## NaFeW2O8 (space group P2/c)
r²SCAN+U results
minimum W–O interatomic distance: 1.72 Å
minimum Fe–O interatomic distance: 1.94 Å
minimum Na–O interatomic distance: 2.33 Å

## CuInGa2 (space group Cmcm)
r²SCAN results
minimum Cu–Ga interatomic distance: 2.56 Å
minimum Cu–In interatomic distance: 2.65 Å

## CuAu-ordered GaAlAs2 (space group P-4m2)
r²SCAN results
atomic volume: 22.8 A^3/atom

## Sr3Pt3Sn (space group Cmcm)
r²SCAN results
formation energy per atom: -0.89 eV per atom

## Ca2Ag7 (space group Cmcm)
r²SCAN results
ωp: 4.66 eV
root-mean-square Fermi velocity: 7.13 ×10⁵ m/s
ρ0 × λ: 17.0 ×10⁻¹⁶ Ω m²
min. plasma freq.: 4.39 eV
largest principal value of ωp: 5.07 eV
resistivity–mean free path product along the best axis: 15.2 ×10⁻¹⁶ Ω m²

## TlMoCl6 (space group R-3m)
HSE06 results
maximum absolute site-projected moment within Mo spheres: 0.69 μ_B

## Ti2PtZn2 (space group I4/mmm)
r²SCAN results
size of the spin moment per titanium atom with spin-orbit interaction included: 0.75 μ_B

## Ga3Al8 (space group C2/m)
r²SCAN results
average QTAIM atomic volume of Ga: 19.4 Å^3
average QTAIM atomic volume of Al: 15.0 Å^3

## Y3WB7 (space group Cmcm)
r²SCAN results
formation energy per atom: -0.64 eV per atom

## Y2Pt6ZnB (space group R-3m)
r²SCAN results
bare Drude plasma energy: 3.50 eV
lowest unscreened intraband plasma energy over electric-field directions: 3.34 eV
opaque-surface solar absorptance α_sol: 45 %
visible light transmittance of a 10 nm film: 20 %
bandwidth of hyperbolic dispersion: 0.00 eV
average interband contribution to Im(ε) in the 800–2500 nm range: 27

## Ca2MgPt2 (space group Immm)
r²SCAN results
maximum ρλ over the transport axes: 20.5 ×10⁻¹⁶ Ω m²

## PbFCl-type PrOCl
r²SCAN results
principal EFG component Vzz at the O site: 0.115 ×10²¹ V/m²
(Vxx − Vyy)/Vzz at the O site: 0.00
O NQCC (absolute value): 0.071 MHz
highest nuclear quadrupole resonance frequency of oxygen: 0.021 MHz
principal EFG component Vzz at the Cl site: -0.35 ×10²¹ V/m²
(Vxx − Vyy)/Vzz at the Cl site: 0.00

## WN (space group Cm)
r²SCAN results
average QTAIM atomic volume of W: 12.2 Å^3
average QTAIM atomic volume of N: 9.6 Å^3

## Nb2Rh5Pt5 (space group C2/m)
r²SCAN results
average QTAIM atomic volume of Nb: 11.5 Å^3
average QTAIM atomic volume of Rh: 14.5 Å^3
average QTAIM atomic volume of Pt: 16.7 Å^3

## PdAu2Sn4 (space group R-3m)
r²SCAN results
DOS(EF) (with SOC): 0.43 per eV per atom

## YAgGa2 (space group Pnma)
r²SCAN results
orbital-resolved DOS at EF for Y 4d (eV⁻¹ per Y atom): 0.18
orbital-resolved DOS at EF for Ag 4d (eV⁻¹ per Ag atom): 0.013
orbital-resolved DOS at EF for Ga 4s (eV⁻¹ per Ga atom): 0.011
orbital-resolved DOS at EF for Ga 4p (eV⁻¹ per Ga atom): 0.056